Computed values

3C-silicon carbide, boron at the carbon position adjacent to boron at the silicon position, 3C polytype, charge 0, C3v symmetry, atom: the defect's B nearest to C, with 3 C as neighbours by r2SCAN meta-GGA → on-site force constant (stiffest axis, with all other atoms held) 21.7 eV/Å², on-site force constant (middle axis, with all other atoms held) 21.6 eV/Å², on-site force constant (softest axis, with all other atoms held) 14.1 eV/Å²